DFT results

r2SCAN predicts that La2I [P-3m1, No. 164] has a mean atomic volume of 38.0 Å³/atom.
r2SCAN predicts that MgBa2F6 [Cmce, No. 64] has a formation energy of -4.07 eV/atom.
r2SCAN with independent particles and r2SCAN's gap, where absorption reaches 1 per μm predicts that HfCs2F6 [P-3m1, No. 164] (gap: own, wavelength: 589, thickness: 500) has an absorption onset (α = 1 μm⁻¹) of 8.45 eV.
GW (G₀W₀@r2SCAN) predicts that RbB5C [P4/nmm, No. 129] has a calculated bandgap energy of 2.08 eV.
r2SCAN predicts that Sr2OF2 [P3m1, No. 156] has a total (electronic + ionic) dielectric constant of 10.1.
HSE06 predicts that K2NiF4-type ZrBa2S4 has a calculated bandgap energy of 1.36 eV.
r2SCAN+rVV10 predicts that BeOHF [Pna2_1, No. 33] has a magnetic moment of 0.00 μB/atom.
r2SCAN+rVV10 predicts that AgC2O2 [C2/m, No. 12] has a magnetic moment of 0.00 μB/atom.